trigonal CTa2 [P-3m1], O bound to the Ta vacancy, O coordinated by 5 Ta and 1 C, host C displaced from the lattice sites by r2SCAN meta-GGA => vibrational energy ħω of O in the fixed host (lowest of three modes) 54 meV, vibrational energy ħω of O in the fixed host (middle of three modes) 55 meV, vibrational energy ħω of O in the fixed host (highest of three modes) 57 meV
ZrSi2 [Cmcm], O trapped at a vacancy of Si, the lowest of the inequivalent Si sites, O next to 1 Si and 2 Zr by r2SCAN meta-GGA => vibrational energy ħω of O in the fixed host (lowest of three modes) 43 meV, vibrational energy ħω of O in the fixed host (middle of three modes) 45 meV, vibrational energy ħω of O in the fixed host (highest of three modes) 64 meV